{"formula": "Ba2HgO2Br2", "sg": "C2/m", "case": "+1.2% uniaxial strain along [001]", "xc": "r²SCAN", "longest distance from Ba to its first shell of neighbours [Å]": 2.644, "mean transverse strain [%]": -0.309}
{"formula": "BaCaMgTe₃", "sg": "Cmcm", "case": "-1.5% biaxial strain in the (100) plane", "xc": "r²SCAN", "longest distance from Ba to its first shell of neighbours [Å]": 3.584, "strain normal to the (100) plane [%]": 0.931}
{"formula": "Ba₂MgIn₃", "sg": "Cm", "case": "at 0.5 GPa", "xc": "r²SCAN", "longest distance from Ba to its first shell of neighbours [Å]": 4.410, "change in volume [%]": -1.531}
{"formula": "Ba2Cu2STeSe", "sg": "Cm", "case": "+2% biaxial strain in the (001) plane", "xc": "HSE", "longest distance from Ba to its first shell of neighbours [Å]": 3.067, "strain normal to the (001) plane [%]": -2.150}
{"formula": "Ba₃As₂P₄N₈O₆", "sg": "P1̄", "case": "+2.4% uniaxial strain along [001]", "xc": "r²SCAN", "longest distance from Ba to its first shell of neighbours [Å]": 3.270, "mean transverse strain [%]": -0.561}
{"formula": "BaO₃", "sg": "Aea2", "case": "at 5 GPa", "xc": "r²SCAN", "longest distance from Ba to its first shell of neighbours [Å]": 2.822, "change in volume [%]": -7.833}
{"formula": "BaVN₃", "sg": "Cmcm", "case": "at 4 GPa", "xc": "r²SCAN", "longest distance from Ba to its first shell of neighbours [Å]": 3.044, "change in volume [%]": -3.792}
{"formula": "ordered Ba₀.₂Ca₀.₈Te", "sg": "C2/m", "case": "-1.5% biaxial strain in the (001) plane", "xc": "GGA-PBEsol", "longest distance from Ba to its first shell of neighbours [Å]": 3.352, "strain normal to the (001) plane [%]": 1.032}
{"formula": "ordered BaSe₀.₂₅Te₀.₇₅", "sg": "Pmmm", "xc": "r²SCAN", "longest distance from Ba to its first shell of neighbours [Å]": 3.570}
{"formula": "barium trisulfide", "sg": "Aea2", "case": "+1.2% uniaxial strain along [010]", "xc": "r²SCAN", "longest distance from Ba to its first shell of neighbours [Å]": 3.519, "mean transverse strain [%]": -0.526}
{"formula": "barium calcium tungstate", "sg": "C2/m", "case": "+2% uniaxial strain along [001]", "xc": "r²SCAN", "longest distance from Ba to its first shell of neighbours [Å]": 3.305, "mean transverse strain [%]": -0.560}
{"formula": "BaHBrCl", "sg": "Pm", "case": "-0.5% biaxial strain in the (001) plane", "xc": "r²SCAN", "longest distance from Ba to its first shell of neighbours [Å]": 4.125}
{"formula": "BaCu₄As₂", "sg": "Cmmm", "xc": "r²SCAN", "longest distance from Ba to its first shell of neighbours [Å]": 3.737}
{"formula": "Ba₂GeSe₄", "sg": "Ama2", "case": "-0.8% biaxial strain in the (001) plane", "xc": "r²SCAN", "longest distance from Ba to its first shell of neighbours [Å]": 3.899, "strain normal to the (001) plane [%]": 0.604}
{"formula": "Ba₃Ti₂O₇", "sg": "Fmm2", "xc": "GGA-PBEsol", "longest distance from Ba to its first shell of neighbours [Å]": 2.892}
{"formula": "BaAs3", "sg": "C2/m", "case": "+1.6% biaxial strain in the (001) plane", "xc": "r²SCAN", "longest distance from Ba to its first shell of neighbours [Å]": 3.806, "strain normal to the (001) plane [%]": -1.275}
{"formula": "Ba₃Mg₂As₄", "sg": "C2/m", "case": "at 4.5 GPa", "xc": "r²SCAN", "longest distance from Ba to its first shell of neighbours [Å]": 3.542, "change in volume [%]": -8.407}
{"formula": "Ba₂ScO₃", "sg": "Immm", "case": "+0.75% uniaxial strain along [001]", "xc": "r²SCAN", "longest distance from Ba to its first shell of neighbours [Å]": 2.836, "mean transverse strain [%]": -0.227}
{"formula": "BaIn2TeSe3", "sg": "C2", "case": "-3% biaxial strain in the (100) plane", "xc": "r²SCAN", "longest distance from Ba to its first shell of neighbours [Å]": 3.581, "strain normal to the (100) plane [%]": 1.913}
{"formula": "BaMg2O3", "sg": "Immm", "case": "+0.8% biaxial strain in the (100) plane", "xc": "r²SCAN", "longest distance from Ba to its first shell of neighbours [Å]": 2.904, "strain normal to the (100) plane [%]": -0.772}
{"formula": "BaSrCaFeO₅", "sg": "Imm2", "xc": "GGA-PBEsol", "longest distance from Ba to its first shell of neighbours [Å]": 2.889}
{"formula": "BaSr5SSe3Te2", "sg": "Cm", "case": "-2.4% uniaxial strain along [100]", "xc": "HSE", "longest distance from Ba to its first shell of neighbours [Å]": 3.341, "mean transverse strain [%]": 0.439}
{"formula": "BaSiP2O8", "sg": "C2/m", "case": "-2% uniaxial strain along [010]", "xc": "r²SCAN", "longest distance from Ba to its first shell of neighbours [Å]": 2.946, "mean transverse strain [%]": 0.811}
{"formula": "BaAl₂Se₂Te₂", "sg": "Cccm", "case": "-2% uniaxial strain along [100]", "xc": "r²SCAN", "longest distance from Ba to its first shell of neighbours [Å]": 3.576, "mean transverse strain [%]": 0.571}
{"formula": "BaSrAg4Ge2Si2", "sg": "Amm2", "case": "+1.5% biaxial strain in the (001) plane", "xc": "r²SCAN", "longest distance from Ba to its first shell of neighbours [Å]": 3.522, "strain normal to the (001) plane [%]": -1.223}
{"formula": "BaZnO2", "sg": "Cmcm", "case": "-0.5% biaxial strain in the (001) plane", "xc": "HSE", "longest distance from Ba to its first shell of neighbours [Å]": 2.758, "strain normal to the (001) plane [%]": 0.350}
{"formula": "BaIn2", "sg": "Imma", "case": "-0.75% biaxial strain in the (001) plane", "xc": "r²SCAN", "longest distance from Ba to its first shell of neighbours [Å]": 4.376, "strain normal to the (001) plane [%]": 0.635}